DFT results

[ωB97M-V with measured sublimation enthalpies] reaction Ru(Me-amd)2(CO)2(g) → Ru(s) + 2 CH3NC(CH3)NCH2(g) + 2 CO(g) + H2(g), Me-amd: N,N'-dimethylacetamidinate (remark: this method missed its lab check): enthalpy change of the reaction at 298 K = 3.10 eV
[r²SCAN+rVV10] uncovered Si(100)-p(2×2) with buckled surface dimers, reaction MgCp2 → Mg(C5H5)* + C5H5* (dissociative adsorption), cell cross-section 1.18 nm² parallel to the surface: d(Mg-Si) of the new bond, product = 2.55 angstrom, d(C-Si) of the new bond, product = 1.94 angstrom
[DFT (PBEsol)] LaPdSn (space group Pnma), r2SCAN structure, axes b < a < c: v_F (Fermi-surface average) = 3.03 ×10⁵ m/s
[r2SCAN meta-GGA] Si-terminated fluorite CoSi2(111) / about 10 Å of melt-quenched TaN / Si-terminated fluorite CoSi2(111) junction, energy minimum of 3 small configurations, bottom-up stacking, close-packed rows parallel, lead orientations aligned (remark: this method missed its lab check; a learned potential made the glass): unrelaxed work of separation at the weakest rigid cut = 3.33 J m⁻², W_sep (relaxed) at the weakest rigid cut = 2.75 J m⁻², rigid work of separation (between the lower CoSi2 and the TaN) = 3.33 J/m², rigid work of separation (between the TaN and the upper CoSi2) = 4.33 J/m²
[HSE06 on r²SCAN geometries] am-InGaZnO4, O atom (bonded to 1 In, 1 Ga and 2 Zn; 2.76 Å from the defect) at interstitial H (charge -1; as H on metal; nearest metals Zn at 1.8 Å, Ga at 1.8 Å, In at 2.1 Å, In at 2.7 Å and Zn at 3.1 Å) (remark: such values missed their lab check; a learned potential made the glass; usually not the lowest form at this charge): ¹⁷O NMR quadrupolar coupling parameter C_Q = -3.24 MHz
[r²SCAN+rVV10] pristine amorphous HfO2 surface, etch step (*Br)2(*O)2HfBr2 → the surface without it + HfBr4(g) (HfBr4 leaving; once the site has reacted with 4 HBr), simulation cell with a 1.19 nm² cross-section parallel to the surface (remark: one patch of a glass that a learned potential made; other bonds change too): ZPVE correction to the reaction energy to the isolated products = 0.01 eV
[rev-vdW-DF2] iPr-dad adsorbed on Co/Si-terminated CoSi2(110), iPr-dad: 1,4-diisopropyl-1,4-diazabutadiene: closest N(ads)–Si(surf) contact = 1.87 angstrom, closest N(ads)–Co(surf) contact = 2.11 angstrom, longest carbon-carbon bond length in the adsorbate = 1.53 angstrom, r_max(C–N), adsorbate-internal bonds = 1.53 angstrom
[r²SCAN+rVV10] MeNH2 adsorbed on bare TiN(100), not dissociated, surface concentration 0.86E14 cm-2 (remark: the program warned about an electronic state): Bader net charge on the adsorbed molecule or its fragments = 0.02 e, Φ(with adsorbate) − Φ(without adsorbate) = -0.54 eV
[rev-vdW-DF2] an adlayer of atomic Ru on Ru/Si-terminated CsCl-type RuSi(110), 0.97 nm² cell (remark: not checked against measurements; the surface itself rearranges; lies above a mixture of thinner and denser layers in rev-vdW-DF2): E_form per adsorbate (mean, 12.3 nm⁻², μ_Ru = bulk Ru) = 0.88 eV
[RPBE ΔSCF on r²SCAN+rVV10 geometries] adsorbate-free Ir(111), O atom (bonded to S, and to Ir of the surface) of intact adsorbed SO2, surface coverage 0.98 nm⁻²: E_B(O 1s) (E_F = 0, calibrated to one experimental line) = 530.29 eV
[rev-vdW-DF2] AlI2 on the Al-terminated (100) surface of RuAl: net adsorbate charge (Bader partitioning of the electron density) = -1.00 e, Δφ on adsorption at 1.07 nm² per adsorbate = 0.62 eV, largest harmonic frequency of the adsorbed species = 268 cm^-1
[LAK on r²SCAN geometries] amorphous In-Ga-Zn-O (In:Ga:Zn = 2:1:1), Ga atom (bonded to 4 O; 3.77 Å from the defect) at interstitial H (charge -1; as a hydroxyl; nearest metals Zn at 2.5 Å, Zn at 2.6 Å, In at 2.6 Å, In at 2.8 Å and Ga at 2.8 Å) (remark: such values missed their lab check; a learned potential made the glass; metals trap two of the electrons, and in HSE06 such forms are almost never as stable as charge +1; includes a lasting rearrangement of the glass): C_Q(⁷¹Ga) = 11.5 MHz
[ωB97X-D3(BJ)] gaseous SiEt2Cl⁻, singlet, anion of: chlorodiethylsilicon: ZPE = 3.585 eV
[r²SCAN+rVV10//rev-vdW-DF2] cyclo[CH2CH2CHCHCH] adsorbed on Rh(111) (remark: the same calculation in rev-vdW-DF2 missed its lab check; the slab's lower magnetic state isn't used): formation energy referenced to gas-phase CH4 and H2 = 3.92 eV
[rev-vdW-DF2] aluminum cluster (n = 4) on a monolayer MoS2 support, adsorbed without reacting with the surface (remark: the same calculation in r2SCAN+rVV10 missed its lab check): energy of the heaped or upright form less the flat-lying form = 0.63 eV
[PBE0-D3(BJ)] the gas-phase reaction Mo(OEt)4 → Mo(OEt)3 + OEt (remark: not checked against measurements): bond dissociation enthalpy at 298 K = 297.6 kJ mol⁻¹, reaction entropy ΔS_r (298 K, 1 bar) = 189 J/(mol K)
[a mean-field microkinetic model on optB88-vdW//rev-vdW-DF2 (worse than guessing on published processes)] thermal ALD of Al3Ta on Al-terminated Al3Ta(110) from Ta((CH3)3CN)(N(CH3)2)3, then AlI3, then H2, doses: 10 Pa for 2 s then 100 Pa for 10 s then 100 Pa for 10 s, with 5 s purges (remark: this model missed its lab check; growth from the precursor alone may be false; the model has no sink for the precursor's carbon, so any that stays limits growth; some by-products' volatility is assumed; saturation is unsure, as dense layers rebuild the surface; no growth of Al3Ta, with solid TaC favoured; that may be false, as this functional puts deposition too far uphill; not yet steady): net Al growth per cycle at 300 °C = -0.015 atoms/nm², net Ta growth per cycle at 300 °C = 0.059 atoms/nm²
[transition-state theory on RPBE//r²SCAN+rVV10] (110) surface of tantalum carrying 3.3 Br per nm² on the terrace, etch step *TaBr3 + *Br → TaBr4(g) (the Ta is an adatom, and takes Br from the terrace), simulation cell with a 1.23 nm² cross-section parallel to the surface (remark: not checked against measurements; a lower path may exist; a structure isn't fully relaxed; its electronic state is in doubt; the products lie above the transition state; the saddle may be that of another motion): log10 of the rate constant for crossing the barrier (in s⁻¹) at 25 °C = 5.9, log10 of the rate constant for crossing the barrier (in s⁻¹) at 250 °C = 8.9, log10 of the rate constant for crossing the barrier (in s⁻¹) at 600 °C = 10.5
[ωB97X-D3(BJ)] gaseous GeF4(NH3), name: amminetetrafluorogermanium: ZPE = 1.346 eV
[ωB97M-V/C-PCM//B3LYP-D4] the aqueous cleavage of the Si-O bond of Si(OSi(OH)3)(OH)2-OSi(OH)3 (a cluster model of SiO2) by HF with H3O⁺, 3 further explicit waters, etchant at 1 mol/L, its parts already together, associative path (remark: this method missed its lab check; the change with temperature is unreliable): base-10 logarithm of the per-bond Eyring rate in s⁻¹ at 80 °C and a pre-associated etchant concentration of 1 mol L⁻¹ = 2.3
[ωB97X-D3(BJ)] gaseous TaEtCl2⁻, doublet, anion of: dichloro(ethyl)tantalum (remark: a ground state's spin is unsure): ZPE = 1.773 eV
[HSE06 on r²SCAN geometries] amorphous In-Zn oxide (In:Zn = 2:1), O atom (bonded to 4 In; 2.73 Å from the defect) at an O vacancy (charge 0; the missing O was bonded to 3 In; nearest metals In at 1.4 Å, In at 2.1 Å, In at 2.4 Å, In at 3.3 Å and In at 3.3 Å) (remark: such values missed their lab check; a learned potential made the glass): ¹⁷O NMR quadrupolar coupling parameter C_Q = -3.52 MHz
[LDA + Kubo-Greenwood on PBEsol geometries] IrSi (space group Pnma), randomly placed Si vacancies, 12.0 per 100 lattice sites, or 24% of the Si sites, atoms at rest, averaged over directions (remark: not checked against measurements; part may come from the host's own distortion; a cell changed shape, which a film might not allow): ρ_0 = 173 μΩ·cm, ratio of residual resistivity ρ_0 to defect content = 14 μΩ cm per % of sites
[LC-ωPBE-D3(BJ)/SMD//B3LYP-D4] aqueous-phase silicon–nitrogen bond hydrolysis assisted by NH3 in silicon nitride modeled as the Si(OH)3-NH2 cluster, 3 extra explicit H2O, [etchant] = 1 M, associative pathway (remark: this method missed its lab check; in ωB97M-V/SMD it lies below a neighboring minimum, so is no barrier from that side): ΔG of TS2 vs. separated reactants (H transfer, 25 °C) = 6.8 kJ mol⁻¹
[ωB97X-D3(BJ)] gaseous Ru(C4H6)(CO)3⁻, doublet, rearranged, anion of: (butadiene)tricarbonylruthenium: ZPE = 3.008 eV
[PBE0-D3(BJ)//ωB97X-D3(BJ)] the product complex of the gas-phase protolysis Cu(dmap)2 + HCl → Cu(dmap)Cl + Hdmap, doublet; Hdmap: 1-dimethylamino-2-propanol, dmap: 1-dimethylamino-2-propoxide (remark: not checked against measurements): ΔH_298 with respect to the isolated reactants = -119.3 kJ mol⁻¹
[ωB97X-D3(BJ)] gaseous InCl2(OtBu)⁺, doublet, cation of: (tert-butoxo)dichloroindium (remark: the ion is at best metastable): ZPE = 3.444 eV
[HSE06 ΔSCF on r²SCAN geometries] α-Al2O3 (space group R-3c), interstitial O next to interstitial O, charge -2, atom: O with 1 O at 1.42 Å and 2 Al at 1.81 Å, part of the defect (remark: such values missed their lab check): ΔBE(O 1s) vs. defect-free bulk = 1.40 eV
[RPBE//PBE0-D3(BJ)] gas-phase reaction AlCl3 → AlCl2 + Cl (remark: not checked against measurements): 298 K enthalpy of reaction = 439.5 kJ mol⁻¹
[RPBE//rev-vdW-DF2] SiHN(C(CH3)(NCH3))(CH3)* on Co(0001) (remark: the same calculation in rev-vdW-DF2 missed its lab check): reaction energy of formation from gaseous CH4, NH3, SiH4 and H2 = 4.92 eV
[DD-RSH-CAM] tetragonal BaTiO3, Al interstitial defect (remark: the perfect host is probably unstable at 0 K; a lower state may be missing; this method missed its lab check): (3+/2+) triple donor level above the valence band = 4.05 eV, (3+/2+) triple donor level below the conduction band = 0.30 eV
[r²SCAN+rVV10//rev-vdW-DF2] reaction H2* → 2 H* on Si/Ti-terminated C54-TiSi2(131) (axes a < b < c) (remark: the same calculation in rev-vdW-DF2 missed its lab check): forward activation barrier from the adsorbed reactant = 0.42 eV, TS energy vs. gas-phase reactant = -0.01 eV